compound & system & functional & remark & mean S-Rh ICOHP for added S bonded to 4 Rh [eV] & ⟨ICOBI⟩(S–Rh), added S, CN_Rh = 4 \\
\hline
bare Rh(100) following sulfur adsorption, 7.0 × 10¹⁴ cm⁻² S added & 1.15 nm² cell & r2SCAN+rVV10 & from a provisional projection; its electronic state is in doubt; r2SCAN+rVV10's magnetism here may be an artefact & -2.78 & 0.44 \\